1. monoclinic ZrO2, defect pair of Ti replacing Zr and the O self-interstitial, charge +1, spin 1/2, about C1 symmetry, nucleus: Zr with 8 O at 2.05 to 2.78 Å, 2.78 Å from the atom with the most spin: PBEsol on HSE06 geometries CQ(⁹¹Zr) -38.3 MHz, Voronoi atomic spin population ρ 0.000 electrons